Task: estimate the PET-OMAD-S (machine-learned potential) result for tetragonal Zn₂PtSrSi (#107).
Answer: elastic constant C44 35.73 GPa, Poisson's ratio (Hill average) 0.321, longitudinal speed of sound in a polycrystal 4.060 km/s, transverse speed of sound in a polycrystal 2.085 km/s and elastic Debye temperature 261.1 K